Simulation summary

tetragonal KSr2AsO [No. 123] by WC -> lowest optical phonon at the zone centre (negative if imaginary) 31.25 cm⁻¹